Simulation summary

Ir₃SbO₈ [Immm, #71] / DFT (r2SCAN) / magnetic moment 0.00 μB per atom
MgHfPt₂Sb₂ [I-42d, #122] / r2SCAN+rVV10 / magnetic moment 0.00 μB per atom
BiCuTiO₄ [P3, #143] / r2SCAN+rVV10 / magnetic moment 0.00 μB per atom
Y₄CN₂ [R-3m, #166] / r2SCAN+rVV10 / magnetic moment 0.00 μB per atom
Nb₃V₂Ge [Fd-3m, #227] / DFT (r2SCAN) / magnetic moment 0.00 μB per atom
WB [I41/amd] / DFT (r2SCAN) / magnetic moment 0.00 μB per atom
Sc2Ir2B [I4/mmm] / DFT (r2SCAN) / magnetic moment 0.00 μB per atom
FeTa₃N₆ [Pna2₁, #33] / DFT (r2SCAN) / magnetic moment 0.00 μB per atom